Computed values

Q: What does HSE06 hybrid DFT give for Zn-site Pb in ordered ZnSe0.25S0.75 in P-43m, no. 215 (chemically ordered alloy)?
A: The shortest Pb–S bond length, q = +2 is 2.50 angstrom, the Pb dopant offset from the lattice site at q = +2 is 0.06 angstrom, the shortest Pb–S bond length, q = +1 is 2.64 angstrom, the Pb dopant offset from the lattice site at q = +1 is 0.02 angstrom, the shortest Pb–S bond length, q = 0 is 2.73 angstrom and the Pb dopant offset from the lattice site at q = 0 is 0.29 angstrom.